Within PBEsol, Sc2SbTe [R3m, #160] is found to have an elastic Debye temperature θ_D of 292.1 K.

Ca2Ti2SnO8 [C2/m, #12] was studied in PBEsol, where its elastic Debye temperature θ_D equals 458.4 K.